DFT results

compound & case & functional & remark & passivation reaction energy (negative if exothermic) exchanging atoms with N2 molecules (Fermi level at mid-gap of monoclinic HfO2) [eV] & passivation reaction energy (negative if exothermic) from NH3, releasing 3/2 H2 (Fermi level at mid-gap of monoclinic HfO2) [eV] \\
\hline
V_O–N complex near the m-HfO$_2$(001)/a-SiO$_2$ interface & 5.9 Å into the monoclinic HfO2 from interface 1 & HSE06 & one site in one model; not checked against measurements & 0.15 & 1.26 \\